{"compound": "low-density non-crystalline InGaZnO4 (mass density 5.53 g/cm³)", "system": "O atom (neighbours Ga at 1.84 Å (which has 4 O), Ga at 1.85 Å (4 O), In at 2.17 Å (3 O); 2.86 Å from the defect) at an O vacancy holding one H (charge 0; as H on metal; the missing O was bonded to 4 In; nearest metals In at 2.2 Å, In at 2.3 Å, In at 2.6 Å, In at 2.7 Å and Ga at 3.6 Å)", "method": "r2SCAN meta-GGA", "remark": "a learned potential made the glass; this form is never the stable one in HSE06", "atomic s spin population ρs in the PAW sphere [electrons]": 0.012, "α minus β p-electron population in the atom's PAW sphere [electrons]": 0.057}